Computed values

Within HISS, a V_O centre in the near-interface region of the SiO2/4H-SiC(11-20) system (3.1 Å into the amorphous SiO2 from interface 1, at a site bonded to 2 Si) (remark: one site in one model; shallow levels aren't counted) is found to have a stable charge across the gap of 4H-SiC of 0.00 e.